{"formula": "tetragonal Au4PtY5", "sg": "P4/mmm", "case": "(110) surface plane, 10.0 Å thick", "xc": "DFT (LDA)", "near-Fermi-level density of states (DOS, window half-width ≈ 0.2 eV) [states/eV per atom]": 0.770}
{"formula": "tetragonal Cr2RuV3", "sg": "P4/mmm", "case": "(101) surface plane, 11.0 Å thick", "xc": "DFT (LDA)", "near-Fermi-level density of states (DOS, window half-width ≈ 0.2 eV) [states/eV per atom]": 0.947}
{"formula": "cubic CoNiZnZr", "sg": "F-43m", "case": "(110) surface plane, 8.5 Å thick", "xc": "r2SCAN+rVV10", "near-Fermi-level density of states (DOS, window half-width ≈ 0.2 eV) [states/eV per atom]": 0.665}
{"formula": "rhombohedral Al4CuTi2", "sg": "R3m", "xc": "WC", "near-Fermi-level density of states (DOS, window half-width ≈ 0.2 eV) [states/eV per atom]": 0.782}
{"formula": "hexagonal Pt3Sn", "sg": "P63/mmc", "xc": "HSE12s", "near-Fermi-level density of states (DOS, window half-width ≈ 0.2 eV) [states/eV per atom]": 0.340}
{"formula": "rhombohedral Ag4Al2Mg", "sg": "R-3m", "case": "(0001) surface plane, 6.9 Å thick", "xc": "r2SCAN+rVV10", "near-Fermi-level density of states (DOS, window half-width ≈ 0.2 eV) [states/eV per atom]": 0.277}
{"formula": "tetragonal Co4Ge6Sr", "sg": "I-42m", "case": "(001) surface plane, 4.3 Å thick", "xc": "DFT (r2SCAN)", "near-Fermi-level density of states (DOS, window half-width ≈ 0.2 eV) [states/eV per atom]": 0.755}
{"formula": "tetragonal CoFeNi4Pt4", "sg": "P4mm", "case": "(110) surface plane, 3.8 Å thick", "xc": "HISS", "remark": "doubtful: the cells may be in different spin or electronic states, so their differences needn't come from the stated change", "near-Fermi-level density of states (DOS, window half-width ≈ 0.2 eV) [states/eV per atom]": 0.212, "spin polarisation near the Fermi level [%]": 11.76, "maximum spin magnetic moment on a single atom [μ_B]": 3.460}